crystal  space group  system  theory  remark  result
HfZrO4  Pc  Al on Hf's site next to a vacancy of O, polar orthorhombic phase, Hf and Zr in alternate (001) planes, charge +1, on the O site with 2 Hf at 2.04 to 2.13 Å and 1 Zr at 2.17 Å  r²SCAN  such values missed their lab check, which had only other elements  Zr 3d binding energy shift relative to defect-free bulk in the initial-state approximation (single atom 3.2 Å from the defect centre) 0.18 eV; Hf 4f binding energy shift relative to defect-free bulk in the initial-state approximation (single atom 3.3 Å from the defect centre) 0.12 eV; Zr 3d binding energy shift relative to defect-free bulk in the initial-state approximation (single atom 3.4 Å from the defect centre) 0.31 eV; Zr 3d binding energy shift relative to defect-free bulk in the initial-state approximation (single atom 3.9 Å from the defect centre) 0.04 eV; Zr 3d binding energy shift relative to defect-free bulk in the initial-state approximation (single atom 5.6 Å from the defect centre) 0.38 eV
monoclinic ZrO2  P21/c  C on O's site next to Si on Zr's site, charge +2, on the O site with 3 Zr at 2.05 to 2.16 Å  r²SCAN  such values missed their lab check, which had only other elements  Zr 3d binding energy shift relative to defect-free bulk in the initial-state approximation (single atom 2.7 Å from the defect centre) 0.07 eV; Zr 3d binding energy shift relative to defect-free bulk in the initial-state approximation (single atom 3.4 Å from the defect centre) 0.52 eV
ZrSiO4  I41/amd  oxygen-site nitrogen, charge state -1  r²SCAN  such values missed their lab check, which had only other elements  Zr 3d binding energy shift relative to defect-free bulk in the initial-state approximation (single atom 2.0 Å from the defect centre) -1.00 eV; Zr 3d binding energy shift relative to defect-free bulk in the initial-state approximation (single atom 2.2 Å from the defect centre) -0.79 eV